We ran LAK on r2SCAN geometries on an O atom (bonded to 2 Ga and 1 Zn; 3.41 Å from the defect) at an O vacancy holding one H (charge -1; as H on metal; the missing O was bonded to 2 In, 1 Ga and 1 Zn; nearest metals Zn at 1.8 Å, In at 1.8 Å, Ga at 1.9 Å, In at 2.7 Å and Ga at 3.3 Å) in amorphous InGaZnO4 (cooled at 270 K/ps) (remark: such values missed their lab check; a learned potential made the glass; it may ionize in a larger cell; metals trap two of the electrons, and in HSE06 such forms are almost never as stable as charge +1; includes a lasting rearrangement of the glass) and found that its ¹⁷O C_Q is 4.74 MHz.